r²SCAN+SOC gives a (010)-oriented InCu₂Au₃ surface (Cmmm, No. 65) (thickness t = 12.9 Å) a computed energy band gap of 0.0 eV.

DFT (PBEsol) predicts that a (101̄0)-oriented film of Zn₃AuPt₂Y₃ (≈13 Å thick, Y → La substitution at the outermost Y sites) has a computed energy band gap of 0.0 eV.